Compound  Case  Functional  Remark  Vertical trap level ET − EV(a-InGaZn4O7) for charge +1 → +2 [eV]  Structural relaxation energy after vertical charging, q = +1 to q = +2 [eV]  Mass-weighted structural difference between the equilibrium geometries in charge states +2 and +1 [amu^½ Å]
substitutional nitrogen (N_O) near the interface in an amorphous HfO2-on-InGaZn4O7 stack, both layers amorphous  layer: amorphous HfO2, distance from interface 2: 0.7 Å, bonded atoms: 3 Hf  HSE06  one site in one model; a metastable level; includes a wider rearrangement of the stack; not converged with the cell's size; this method missed its lab check; includes rebonding  0.29  1.74  42.1